{"compound": "Al(CH₃)I₂ dissociation into AlI₂ and CH₃ on the Al-terminated (110) surface of γ-TiAl", "method": "r2SCAN+rVV10//rev-vdW-DF2", "remark": "this method puts whole depositions too far uphill; the slab's lower magnetic state isn't used", "Δ_rE for separately adsorbed species [eV]": 0.21}
{"compound": "one bromine atom incorporated on the tungsten sublattice of tetragonal WSi2 at 5.1 Å below the silicon-terminated (112) face", "method": "rev-vdW-DF2", "remark": "metastable, as a structure with a displaced host atom lies lower", "height of the bromine atom over the uppermost atoms of the pristine surface [angstrom]": -5.08, "off-site displacement of Br [angstrom]": 0.80, "Br–Si nearest-neighbour distance [angstrom]": 2.42, "Br–W nearest-neighbour distance [angstrom]": 2.70, "net Bader charge of Br [e]": -0.76, "largest atomic displacement in the host lattice [angstrom]": 0.49}